DFT results

With r²SCAN+rVV10, we obtain for amorphous Ge47Sb9Te29Se15 (remark: a learned potential made the glass) a density of 5.397 g/cm³, a Young's modulus of 34.3 GPa, a mean coordination of 3.08, a mean bond length of 2.635 Å and a formation energy of 0.0233 eV/atom.
With r²SCAN+rVV10, we obtain for glassy SiYCaON (30 at.% Si, 6.1 at.% Y, 4.5 at.% Ca, 30.9 at.% O and 28.5 at.% N) (remark: a learned potential made the glass) a density of 3.218 g/cm³, a Young's modulus of 133 GPa, a mean coordination of the cations of 4.55, a mean bond length of 1.947 Å and a formation energy of -2.20 eV/atom.
With r²SCAN with HSE06's shift, we obtain for glassy tin indium silicon oxide (In/(Sn+In+Si) = 0.35, Si/(Sn+In+Si) = 0.27) (remark: a learned potential made the glass) a refractive index at 633 nm of 1.926.
Calculations on amorphous Sb38As30Se32 with r²SCAN with HSE06's shift (remark: a learned potential made the glass; this method failed a lab check: Tauc gap, between like materials) yield a calculated Tauc gap of 0.670 eV.
Calculations on amorphous Zr68Al32 oxide with r²SCAN with HSE06's shift (remark: a learned potential made the glass) yield a calculated Tauc gap of 5.26 eV and a refractive index at 633 nm of 2.048.
With r²SCAN, we obtain for glassy silicon phosphorus titanium boron oxide (P/(Si+P+Ti+B) = 0.16, Ti/(Si+P+Ti+B) = 0.15, B/(Si+P+Ti+B) = 0.11) (remark: a learned potential made the glass) a static dielectric constant of 4.86.
Calculations on glassy silicon aluminum titanium oxide (Al/(Si+Al+Ti) = 0.33, Ti/(Si+Al+Ti) = 0.05) with a learned potential yield a density of 2.366 g/cm³, a number density of 69.56 atoms/nm³ and a mean coordination of the cations of 4.092.
Calculations on glassy Sc-doped La₂O₃ (14 cation % Sc) with r²SCAN (remark: a learned potential made the glass) yield a static dielectric constant of 27.4.
With r²SCAN, we obtain for glassy HfSrON (22.1 at.% Hf, 22.1 at.% Sr, 34.6 at.% O and 21.2 at.% N) (remark: a learned potential made the glass) a static dielectric constant of 15.7.
Calculations on glassy IZO (In:Zn = 72:28) with r²SCAN with HSE06's shift (remark: a learned potential made the glass) yield a refractive index at 633 nm of 2.156.
With r²SCAN, we obtain for glassy titanium lanthanum oxide (La/(Ti+La) = 0.47) (remark: a learned potential made the glass) a static dielectric constant of 25.3.
Calculations on amorphous Ta55Si45 oxide with r²SCAN+rVV10 (remark: a learned potential made the glass) yield a density of 5.230 g/cm³, a Young's modulus of 77.0 GPa, a mean coordination of the cations of 4.82, a mean bond length of 1.824 Å and a formation energy of -2.99 eV/atom.